ordered YSc0.5In0.5N2 in I4/mmm, tetragonal; PBE; theoretical minimum direct energy gap: 0.488 eV
Janus SnSSe, nanosheet, 2L; HSE06; theoretical minimum direct energy gap: 1.917 eV
Al4N3P(11-20) surface in P3m1, trigonal, film thickness 8.2 Å; r²SCAN; theoretical minimum direct energy gap: 1.404 eV
Na5LiC6(010) surface in Imm2, orthorhombic, film thickness 6.1 Å; HSE06@PBE; theoretical minimum direct energy gap: 4.681 eV